Simulation summary

- Eu5Rh2 (space group C2/c): r2SCAN meta-GGA magnetization M 5.16 μ_B/atom
- RaSrCu2O4 (space group P4/mmm): r2SCAN+U magnetization M 0.00 μ_B/atom
- CuFeAlO4 (space group P21): r2SCAN+U magnetization M 0.00 μ_B/atom
- Cs2RbHg3F12 (space group C2): r2SCAN meta-GGA magnetization M 0.00 μ_B/atom